compound & symmetry & system & method & remark & computed VBM–CBM gap [eV] & observed \\
\hline
ordered In0.5Ga0.5As & Pmc2_1 & - & HSE06 & - & 0.7 & In0.5Ga0.5As (alloy): band gap 0.8 eV (polycrystal, 100 K, direct, n = 5e16 to 2.5e18 cm-3, photoconductivity) \\
HfCa2OS3 & Immm & - & MS1 & - & 1.9 & - \\
rock-salt PbSe & Fm-3m & at 6 GPa & r²SCANh+SOC & doubtful: the gap is so narrow that the bands may be crossed or inverted & 0.1 & PbSe (Fm-3m) at ambient pressure: band gap 0.27 eV (approximate) \\
niobium palladium silicide (Nb2PdSi2) & Immm & -0.75% uniaxial strain along [100] & HSE12s & - & 0.0 & - \\
cesium bismuth sulfide (CsBiS2) & R3m & on the lattice of TlBiS2 & DD-r²SCANH & - & 1.9 & unstrained CsBiS2 (β, CsSbS2 type, P21/c): band gap 1.43 eV \\
TiZrHf2S4Se4 & P1 & - & GW (G0W0@HSE06) & - & 1.2 & - \\
CsRbNa2Ti2O6 & Amm2 & +3.6% uniaxial strain along [100] & HSE06 & - & 5.2 & - \\
ScZrZn4Ga2 & P-6m2 & - & HSE06 & - & 0.0 & - \\
VSbO5 & P4/nmm & - & r²SCAN & - & 2.2 & - \\
MgCN2 & P6_3/mmc & +6.75% shear strain between [1-100] and [0001] & QSGW & - & 7.1 & - \\
BiCuOTe & P4/nmm & -1.5% uniaxial strain along [100] & GGA-PBEsol & - & 0.0 & unstrained BiCuOTe (P4/nmm): band gap 0.4 eV (approximate value) \\
Ba2GeO4 & I4/mmm & - & HSE06 & - & 4.1 & - \\
XeF2 & I4/mmm & at 2 GPa & r²SCAN & - & 3.2 & - \\
platinum germanide (PtGe) & C2/m & at 2 GPa & HSE12 & - & 0.0 & PtGe (B31, Pnma) at ambient pressure: band gap 0 eV (a metal, no gap) \\
titanium oxide (TiO3) & P6_322 & on the lattice of IrO3 & HSE06 & - & 0.0 & - \\
ScBiO3 & Cc & +1.5% biaxial strain in the (001) plane & PBE0 & - & 4.8 & - \\